First-principles data

1. S5 Se1 Zn6 (C2/m, #12): BEEF-vdW E_f -0.52 eV atom⁻¹